Computed values

LDA predicts that F₆KNiRb (F4̄3m) has a mixing enthalpy with respect to Fm3̄m K₂NiF₆ and Fm3̄m Rb₂NiF₆ of 6.042 meV atom⁻¹.